Task: estimate the GW (G0W0 from r2SCAN) result for ScAl5N6 (P-4m2) (+1.6% biaxial strain in the (110) plane, other dimensions held).
Answer: computed band gap 4.11 eV